Simulation summary

- CdAs2 (cadmium diarsenide) (Pna21, #33), (010) surface, film 8.5 angstroms in thickness: LDA (remark: doubtful: it includes the strain energy of another functional's geometry) surface energy 0.78 J/m^2
- PdAuNiSn2(11-20) (P3m1, #156), film 6.5 angstroms in thickness: r2SCAN surface energy 0.90 J/m^2